Task: estimate the PBEsol result for SiC [C2/m] (-3.6% uniaxial strain along [100], other dimensions held).
Answer: strain energy 19.63 meV atom⁻¹ and uniaxial stress σ (positive in tension) -16.51 GPa

Q: What does HISS give for LiSi2Sb3 [No. 44]?
A: The polycrystalline shear modulus in the Voigt-Reuss-Hill approximation is 23.68 GPa, the E_VRH is 60.55 GPa, the Poisson's ratio (Hill) is 0.279, the polycrystalline longitudinal sound velocity is 4.215 km/s, the aggregate shear-wave velocity V_S is 2.334 km/s and the θ_D from elastic constants is 257.2 K.

Q: What does LAK give for Sc3HfAl2C2 [No. 156]?
A: The electronic DOS in a window of about ±0.2 eV centered on the Fermi energy is 0.426 states/eV per atom.

Q: What does PBEsol give for Tl2PbICl3 [Cm]?
A: The m_e* is 0.71 m0.

Task: estimate the PBEsol result for Mg5ZnO6 [P4/mmm] (remark: without LO-TO splitting).
Answer: highest phonon wavenumber at q = 0 (without LO–TO splitting) 649 1/cm

Q: What does WC give for SnGe4C [No. 119]?
A: The volume is 20.5 Å³/atom.

Q: What does LDA give for CdSiF6 [No. 148] (+1% biaxial strain in the (10-10) plane)?
A: The strain energy is 0.593 meV atom⁻¹ and the average in-plane stress (tensile positive) is 0.822 GPa.

Task: estimate the optB86b-vdW result for Ga2S2Te [R3m] (on the lattice of Sb2S2Te).
Answer: electronic DOS in a window of about ±0.2 eV centered on the Fermi energy 0.374 states/eV per atom